Calculated properties

DD-RSH-CAM run on rhombohedral LaAlO3 [R-3c], interstitial Pd finished: distance from the Pd atom to its nearest neighbour, O (charge +2) = 1.96 Å, distance from the Pd atom to its nearest neighbour, O (charge +1) = 2.09 Å, distance from the Pd atom to its nearest neighbour, O (charge 0) = 2.12 Å
HSE06 hybrid DFT run on trigonal LiNbO3, Pd_Nb finished: distance from the Pd atom to its nearest neighbour, O (charge -2) = 2.00 Å, displacement of the Pd atom from the lattice site (charge -2) = 0.16 Å, distance from the Pd atom to its nearest neighbour, O (charge -3) = 2.15 Å, displacement of the Pd atom from the lattice site (charge -3) = 0.14 Å, distance from the Pd atom to its nearest neighbour, O (charge -4) = 2.13 Å, displacement of the Pd atom from the lattice site (charge -4) = 0.09 Å